Simulation summary

| Formula | Theory | Remark | Result | experimental value |
|---|---|---|---|---|
| GaN/AlN on AlN(0001) | HSE06 with spin–orbit coupling | this method failed a lab check: barrier for holes | valence band offset (GaN relative to AlN) 0.894 eV | the interface of AlN with GaN: valence band offset 0.6 eV (GaN's edge is the higher, film, GaN/AlN order, SiC or Al2O3 substrate, XPS) |
| β-(Al0.125Ga0.875)2O3–β-(Al0.75Ga0.25)2O3 heterointerface, pseudomorphic on β-Al0.75Ga1.25O3(010) | a dielectric-dependent hybrid with spin–orbit coupling | this method failed a lab check: barrier for holes | valence band offset (β-(Al0.125Ga0.875)2O3 relative to β-(Al0.75Ga0.25)2O3) 0.171 eV | - |
| PbTiO3/CaSnO3 on PbTiO3(001) | a dielectric-dependent hybrid with spin–orbit coupling | - | valence band offset (PbTiO3 relative to CaSnO3) 1.80 eV; theoretical energy gap of PbTiO3 2.47 eV; theoretical energy gap of CaSnO3 5.08 eV | - |
| LaGaO3/KTa0.5Nb0.5O3 on GdScO3(001) | a dielectric-dependent hybrid with spin–orbit coupling | - | valence band offset (LaGaO3 relative to KTa0.5Nb0.5O3) -0.0185 eV; theoretical energy gap of LaGaO3 5.56 eV; theoretical energy gap of KTa0.5Nb0.5O3 3.33 eV | - |
| InP–Zn0.25Cd0.25Mg0.5Se heterointerface, pseudomorphic on InP(110) | HSE06 with spin–orbit coupling | - | valence band offset (InP relative to Zn0.25Cd0.25Mg0.5Se) 0.818 eV; theoretical energy gap of InP 1.38 eV; theoretical energy gap of Zn0.25Cd0.25Mg0.5Se 2.56 eV | - |
| PbHf0.25Ge0.75O3/NaSbO3 on LaAl0.5Ga0.5O3(001) | a dielectric-dependent hybrid with spin–orbit coupling | - | valence band offset (PbHf0.25Ge0.75O3 relative to NaSbO3) 1.80 eV; theoretical energy gap of PbHf0.25Ge0.75O3 3.12 eV; theoretical energy gap of NaSbO3 3.76 eV | - |
| In0.5625Ga0.4375As0.875P0.125–InAlP (In content 56.25%) heterointerface, pseudomorphic on InP(001) | HSE06 with spin–orbit coupling | - | valence band offset (In0.5625Ga0.4375As0.875P0.125 relative to In0.5625Al0.4375P) 0.481 eV; theoretical energy gap of In0.5625Ga0.4375As0.875P0.125 0.707 eV | - |
| Al0.1875Ga0.8125N/Al0.8125Ga0.1875N on Al0.1875Ga0.8125N(10−10) | HSE06 with spin–orbit coupling | this method failed a lab check: barrier for holes | valence band offset (Al0.1875Ga0.8125N relative to Al0.8125Ga0.1875N) 0.419 eV | - |